First-principles data

r2SCAN molecular dynamics run on Si (elemental silicon) in #227, Si PKA, one simulation of a primary knock-on atom with 4 bonds to silicon, 0 K cell of 144 atoms, launched with 10.9 eV roughly 3° off [-1-1-1] and 69° from head-on toward a bonded neighbor, launch line passing 2.0 Å from the silicon atom 4.0 Å ahead finished: ΔE_pot at 3.92 fs (relative to the pristine crystal) = 0.57 eV, ΔE_pot at 5.26 fs (relative to the pristine crystal) = 0.91 eV, ΔE_pot at 8 fs (relative to the pristine crystal) = 1.61 eV, ΔE_pot at 10.84 fs (relative to the pristine crystal) = 2.27 eV, ΔE_pot at 16.87 fs (relative to the pristine crystal) = 3.37 eV, ΔE_pot at 25.13 fs (relative to the pristine crystal) = 4.96 eV